Computed values

Zn at the Σ7 (321)[-111] symmetric tilt grain boundary in bcc Mo (substituting for Mo, 5.38 solute atoms per nm²) was studied in r2SCAN + Landauer transport (remark: this method missed its lab check on pure metals' clean boundaries; may not be converged), where its specific resistance added to the clean boundary's equals 0.41 fΩ m², its specific resistance equals 1.18 fΩ m², its mean electron reflection probability equals 58.4 % and its Landauer conductance per area equals 0.4959 ×10¹⁵ S/m².
Within LAK + Landauer transport, Ni-decorated Σ5 (210)[001] symmetric tilt GB in face-centred cubic Al (interstitial occupancy, solute areal density of 5.61×10¹⁴ cm⁻²) (remark: the same calculation in r2SCAN missed its lab check on pure metals' clean boundaries; may not be converged) is found to have a specific resistance added to the clean boundary's of 0.109 fΩ m², a specific resistance of 0.558 fΩ m², a mean electron reflection probability of 43.6 % and a Landauer conductance per area of 0.7810 ×10¹⁵ S/m².
Ru at the Σ9 (114)[1-10] symmetric tilt grain boundary in fcc Cu (substituting for Cu, 0.92 solute atoms per nm²) was studied in LAK + Landauer transport (remark: the same calculation in r2SCAN missed its lab check on pure metals' clean boundaries; a lower structure may exist; may not be converged), where its specific resistance added to the clean boundary's equals 0.129 fΩ m², its specific resistance equals 0.251 fΩ m², its mean electron reflection probability equals 22.1 % and its Landauer conductance per area equals 0.8800 ×10¹⁵ S/m².
Within PBEsol + Landauer transport, Mg-decorated Σ5 (310)[001] symmetric tilt GB in face-centred cubic Ir (solute in place of Ir, solute density per area 4.28 nm⁻²) (remark: the same calculation in r2SCAN missed its lab check on pure metals' clean boundaries; the solute changed the boundary's structure; may not be converged) is found to have a specific resistance added to the clean boundary's of -0.061 fΩ m², a specific resistance of 0.723 fΩ m², a mean electron reflection probability of 59.8 % and a Landauer conductance per area of 0.8270 ×10¹⁵ S/m².
Within r2SCAN + Landauer transport, Cu substituting for Al at the Σ7 (321)[-111] symmetric tilt grain boundary in CsCl-type NiAl (1.09 solute atoms per nm²) (remark: this method missed its lab check on pure metals' clean boundaries; may not be converged; the boundary changed form in its last relaxation) is found to have a specific resistance added to the clean boundary's of 0.022 fΩ m², a specific resistance of 0.761 fΩ m², a mean electron reflection probability of 44.3 % and a Landauer conductance per area of 0.5815 ×10¹⁵ S/m².
the Ta-substituted (112)[1-10] STGB (Si site) of C11b MoSi2 (boundary loaded with 1.22 solute atoms per nm²) was studied in LAK + Landauer transport (remark: the same calculation in r2SCAN missed its lab check on pure metals' clean boundaries; the functionals differ widely on the added resistance; may not be converged; sensitive to the cell, as the crystal has few channels), where its specific resistance added to the clean boundary's equals -1.2 fΩ m², its specific resistance equals 15.2 fΩ m², its mean electron reflection probability equals 63.8 % and its Landauer conductance per area equals 0.04208 ×10¹⁵ S/m².
Within r2SCAN + Landauer transport, Sn on Si sites of the (131) twin boundary in the C54 polymorph of TiSi2 (2.74 solute atoms per nm², with a the shortest axis and c the longest) (remark: this method missed its lab check on pure metals' clean boundaries; may not be converged) is found to have a specific resistance added to the clean boundary's of -0.22 fΩ m², a specific resistance of 1.72 fΩ m², a mean electron reflection probability of 51.7 % and a Landauer conductance per area of 0.3011 ×10¹⁵ S/m².
Ru at the Σ5 symmetric tilt GB in bcc W with boundary plane (310) and tilt axis [001] (solute in place of W, solute density per area 1.26 nm⁻²) was studied in LAK + Landauer transport (remark: the same calculation in r2SCAN missed its lab check on pure metals' clean boundaries; may not be converged), where its specific resistance added to the clean boundary's equals 0.010 fΩ m², its specific resistance equals 1.30 fΩ m², its mean electron reflection probability equals 49.9 % and its Landauer conductance per area equals 0.3838 ×10¹⁵ S/m².
Within LAK + Landauer transport, W_Al at the Σ3 (112)[1-10] STGB in L1₂ Al3Sc (boundary loaded with 0.61 solute atoms per nm²) (remark: the same calculation in r2SCAN missed its lab check on pure metals' clean boundaries; may not be converged) is found to have a specific resistance added to the clean boundary's of -0.040 fΩ m², a specific resistance of 1.74 fΩ m², a mean electron reflection probability of 49.4 % and a Landauer conductance per area of 0.2841 ×10¹⁵ S/m².
Within LAK + Landauer transport, Ta occupying the Cu site at the (211) twin boundary in θ-CuAl2 (boundary loaded with 2.71 solute atoms per nm²) (remark: the same calculation in r2SCAN missed its lab check on pure metals' clean boundaries; may include another fault beside the boundary; a lower, rearranged form isn't counted; the solute changed the boundary's structure; may not be converged) is found to have a specific resistance added to the clean boundary's of 0.261 fΩ m², a specific resistance of 1.21 fΩ m², a mean electron reflection probability of 53.0 % and a Landauer conductance per area of 0.4383 ×10¹⁵ S/m².
fluorite CoSi2 Σ3 (112)[1-10] symmetric tilt grain boundary with P replacing Si (boundary loaded with 0.96 solute atoms per nm²) was studied in PBEsol + Landauer transport (remark: the same calculation in r2SCAN missed its lab check on pure metals' clean boundaries; the solute hardly binds there; the solute's site lies off the boundary plane; may not be converged), where its specific resistance added to the clean boundary's equals 0.030 fΩ m², its specific resistance equals 1.64 fΩ m², its mean electron reflection probability equals 57.2 % and its Landauer conductance per area equals 0.3495 ×10¹⁵ S/m².